Calculated properties

formula  method  remark  distance from the O atom to its nearest neighbour, W (charge -2) [Å]  Bader charge of the O atom (charge -2) [e]
Co_W+O_Se complex, two substituents on neighbouring sites, in isolated free-standing monolayer 2H-WSe2  HSE  such sites, shapes and spins missed their lab check  2.00  -1.16